DFT results

Task: estimate the DFT-r2SCAN result for Pt19Ge12 in C2.
Answer: Pt 5d PDOS per atom integrated over occupied states 9.0, band center ε_5d − EF of occupied Pt states -3.67 eV, Ge 4s PDOS per atom integrated over occupied states 1.5, band center ε_4s − EF of occupied Ge states -9.52 eV, Ge 4p PDOS per atom integrated over occupied states 2.7 and band center ε_4p − EF of occupied Ge states -4.67 eV

Task: estimate the DFT-r2SCAN result for Zn3IrCa4 in Pmm2.
Answer: average QTAIM charge of Ca 1.31 e, average QTAIM charge of Ir -2.06 e and average QTAIM charge of Zn -1.07 e

Q: What does DFT-r2SCAN give for HfZr2Pd in P4/mmm?
A: The mean Bader atomic volume of hafnium is 22.0 Å3, the mean Bader atomic volume of zirconium is 18.0 Å3 and the mean Bader atomic volume of palladium is 22.9 Å3.

Q: What does r2SCAN+rVV10 give for In2USnCl8 in P-1?
A: The CB effective mass mn* within the layers is 26 m_e, the DOS effective mass md* of the conduction band is 12 m_e, the effective density of states for electrons at room temperature is 1e+21 cm⁻³, the splitting between the lowest CB and the next like-spin CB is 0.00 eV, the energy offset to the CBM of the other spin channel is 0.74 eV and the hole effective mass is 16 m_e.

Q: What does DFT-r2SCAN give for 312 MAX phase SnHf3C2?
A: The dNN(Hf–C) is 2.24 angstrom and the dNN(Hf–Sn) is 3.07 angstrom.

Task: estimate the r2SCAN shifted to the HSE06 gap result for Ca5N2Se2 in C2/m.
Answer: theoretical absorption onset energy minus bandgap 0.33 eV, direct absorption edge (α = 10 μm⁻¹) 3.18 eV, α_dir(589 nm) 0.14 per μm and ideal PCE at 0.5 μm absorber thickness (direct transitions only) 14.8 %

Task: estimate the DFT-r2SCAN result for YCr2Si2C in P4/mmm.
Answer: unscreened Drude plasma energy 2.58 eV, unscreened plasma energy (minimum over polarisation directions) 2.30 eV, lowest volume plasmon energy Ep 17.79 eV, absorptance averaged over the solar spectrum in the opaque limit 48 %, luminous transmittance T_lum for a 10 nm thin film 26 % and spectral width of the hyperbolic regime 0.00 eV

Task: estimate the DFT-r2SCAN result for Mg2Pt5Sn in Pbam.
Answer: CIELAB lightness 86, a* value 0.00, b* coordinate in CIELAB colour space 6 and chroma (C*ab) 6